Simulation summary

With DFT-HSE06, we obtain for Sr₁₀Ca₂Ga₄Al₁₀O₃₂Te in I4̄, #82 a calculated direct gap E_g^dir of 2.59 eV and a calculated band gap with SOC of 2.40 eV.
Calculations on BaSi₇P₁₀ in P1, #1 with r2SCAN+rVV10 yield a volumetric mass density of 2.91 g/cc, a decomposition energy (negative if stable) of -42 meV/atom and an energy of cohesion of 4.34 eV/atom.
With DFT-r2SCAN, we obtain for AlNbN₂ in P6₃/mmc, #194 an atomic volume of 9.4 Å3/atom.
With r2SCAN+rVV10, we obtain for Ta₃Se in P4/nmm, #129 an E_f of -0.41 eV/atom.
With DFT-r2SCAN, we obtain for Fe₂Au in I4₁/amd, #141 a magnetic moment of 2.02 Bohr magnetons per atom.
Calculations on InHf₃N₅ in Cmcm, #63 with DFT-r2SCAN yield a volumetric mass density of 10.76 g/cc and an energy of cohesion of 6.45 eV/atom.
With DFT-PBEsol, we obtain for Nb5Tl2Te2 in P4/nmm a K_0 of 59 GPa.
Calculations on Cu₂CdSi₃Se₈ in I4̄, #82 with DFT-r2SCAN yield an atomic volume of 23.9 Å3/atom.
Calculations on Ba₃Fe₃N₅ in P1̄, #2 with DFT-r2SCAN yield a magnetic moment of 0.00 Bohr magnetons per atom.
With r2SCAN+U+rVV10, we obtain for the (011) surface plane of VO[BO₂(OH)₂] in P1̄, #2 a γ_surf of 0.38 J/m^2.
With DFT-r2SCAN, we obtain for the (110) surface plane of G-phase Zr₆Pd₁₆Si₇ a γ_surf of 1.70 J/m^2.
With DFT-r2SCAN, we obtain for the (11-24) surface of YNb3Se6 in P6322 a γ_surf of 1.00 J/m^2.
With DFT-HSE06, we obtain for La₅Al₃Ti₃O₁₈ in P3, #143 an atomic volume of 11.6 Å3/atom.
With DFT-r2SCAN, we obtain for Li₂TiN₂ in Pmma, #51 a volumetric mass density of 2.81 g/cc, a decomposition energy (negative if stable) of -10 meV/atom and an energy of cohesion of 4.73 eV/atom.
Calculations on the (111) surface plane of Y₂O₂(CO₃) in Cmcm, #63 with r2SCAN+rVV10 yield an ionization potential (semilocal DFT) of 6.16 eV and an electron affinity at the semilocal level of 1.38 eV.
With DFT-r2SCAN, we obtain for the (0001) surface plane of PbSn₂I₆ in P3̄1m, #162 an ionization potential (IP) of 6.18 eV.